Calculated properties

At the DFT (LDA) level, the Sc2NiAl4Ge2(001) surface (I4/mmm) (t_film = 9.3 Å) (remark: doubtful: it includes the strain energy of another functional's geometry) shows a surface energy of 1.28 J/m².
According to DFT (r2SCAN), the Mg2Cd3S3Se2(11-20) surface (R3m) (t_film = 4.1 Å) has a surface energy of 0.40 J/m².
At the r2SCAN+D4 level, the barium triselenide(001) surface (Cmcm) (t_film = 11.7 Å) shows a surface energy of 0.28 J/m².
According to DFT-PBEsol, the Ir2PdSn4(10-11) surface (R-3m) (t_film = 7.2 Å) has a surface energy of 1.00 J/m².
According to HISS+SOC, the HfZrB4(11-20) surface (P6/mmm) (t_film = 7.9 Å) (remark: doubtful: it includes the strain energy of another functional's geometry) has a surface energy of 4.04 J/m².
According to vdW-DF-C09, the (110) surface of WCr4 (I4/m) (4.6 Å film) (remark: doubtful: it includes the strain energy of another functional's geometry) has a surface energy of 4.16 J/m².
According to PET-MAD-S 1.6+D3(BJ) (machine-learned potential), the FrSnAs(10-10) surface (P63mc) (t_film = 14.6 Å) has a surface energy of 0.47 J/m².
At the DFT (LDA) level, the BaSrSi(100) surface (Pnma) (t_film = 8.4 Å) (remark: doubtful: it includes the strain energy of another functional's geometry) shows a surface energy of 0.79 J/m².
At the DFT-PBEsol level, the TiNb2Mo(110) surface (Fm-3m) (t_film = 6.8 Å) shows a surface energy of 2.39 J/m².
At the SevenNet-l3i5 (machine-learned potential) level, the (101) surface of Ir3Si (I4/mcm) (6.6 Å film) shows a surface energy of 1.98 J/m².
According to MS-B86bl, the (010) surface of CsRbAuP (Ama2) (19.0 Å film) (remark: doubtful: it includes the strain energy of another functional's geometry) has a surface energy of 0.33 J/m².
According to r2SCAN+rVV10, the (001) surface of Mo2IrNiGe2 (P-4m2) (6.3 Å film) has a surface energy of 1.70 J/m².
According to DFT-PBEsol, the (11-20) surface of YCuP (P-6m2) (5.8 Å film) has a surface energy of 1.64 J/m².
According to r2SCAN+SOC, the Y7Pd2S2(010) surface (Imm2) (t_film = 14.9 Å) (remark: doubtful: it includes the strain energy of another functional's geometry) has a surface energy of 1.44 J/m².
At the r2SCAN+D3(BJ)-ATM+SOC level, the SrAu3Si2(100) surface (C2/m) (t_film = 14.6 Å) (remark: doubtful: it includes the strain energy of another functional's geometry) shows a surface energy of 1.06 J/m².
According to hybrid DFT (HSE06), the Au3Ag2CuIn2(010) surface (Cm) (t_film = 7.5 Å) (remark: doubtful: it includes the strain energy of another functional's geometry) has a surface energy of 0.58 J/m².